DFT results

compound, functional, remark, result
GaSe(0001) [P63/mmc]/IrF3(0001) [R-3c] heterojunction, r²SCAN+rVV10 with HSE06 band edges, -, Ev(GaSe) - Ev(IrF3) 0.02 eV; Ec(GaSe) - Ec(IrF3) -1.42 eV
LiGa(111) [Fd-3m]/GeTe(111) [Fm-3m] stack, r²SCAN+rVV10, this method failed a lab check: work of separation, work of separation (WoS) 1.04 J/m2
"junction between PbTiO3 and K0.5Ag0.5Ta0.5Sb0.5O3, (001) orientation, at the in-plane lattice constant of GdScO3", a dielectric-dependent hybrid + spin-orbit coupling, -, Ev(PbTiO3) - Ev(K0.5Ag0.5Ta0.5Sb0.5O3) 1.195 eV; theoretical Eg(PbTiO3) 2.424 eV; theoretical Eg(K0.5Ag0.5Ta0.5Sb0.5O3) 4.778 eV
Bi on diamond(001), r²SCAN with HSE06 band edges, this method failed its lab check, Schottky barrier height for electrons 4.26 eV; Schottky barrier height for holes 1.03 eV
Cd/CdS(10-10) metal-semiconductor junction, DFT (r2SCAN), -, γ_int 0.46 J/m2
MoN(11-20) [P63mc] contact on InGaO3(0001) [P63/mmc], r²SCAN+rVV10 with HSE06 band edges, this method failed a lab check: a barrier's change between two metals on one substrate, Schottky barrier height for electrons -0.33 eV; Schottky barrier height for holes 3.63 eV
monolayer WTeSe stacked on monolayer PbFI, r²SCAN+rVV10, -, binding energy per unit area 12.87 meV/Å²; interlayer distance 3.669 Å; interface dipole barrier 0.101 eV
La4Rh3/CdTe(001) metal-semiconductor junction, DFT (r2SCAN), -, γ_int -1.05 J/m2
Ag3Mo on amorphous HfO2, r²SCAN with HSE06 band edges, a learned potential made the glass; doubtful, Schottky barrier height for holes 3.848 eV
Nb2AlC(0001) [P63/mmc] contact on Sr3P4(100) [Fdd2], r²SCAN+rVV10 with HSE06 band edges, this method failed a lab check: a barrier's change between two metals on one substrate, Schottky barrier height for electrons 0.51 eV; Schottky barrier height for holes 0.99 eV
Hf3Sn on a HfO2 substrate, DFT (r2SCAN), a learned potential made the glass; this method failed a lab check: effective work function on HfO₂, gate electrode EWF 3.533 eV
"F-43m GaSb(100) on I-42d ZnSnAs2(100), fit 3", r²SCAN+rVV10, not checked against measurements, Ev(GaSb) - Ev(ZnSnAs2) 0.29 eV; Ec(GaSb) - Ec(ZnSnAs2) 0.31 eV
ScCo/Si(110) metal-semiconductor junction, DFT (r2SCAN), -, γ_int -0.24 J/m2
Bi3Mn on an Al2O3 substrate, DFT (r2SCAN), a learned potential made the glass, vacuum WF of the gate electrode with the dielectric removed 4.095 eV; unrelaxed work of separation 0.182 J/m2
YZn12 on Si(110), DFT (r2SCAN), -, γ_int 0.87 J/m2
Ti3Cu4/InAlP2(001) metal-semiconductor junction, r²SCAN with HSE06 band edges, this method failed its lab check, Schottky barrier height for electrons 0.95 eV; Schottky barrier height for holes 1.29 eV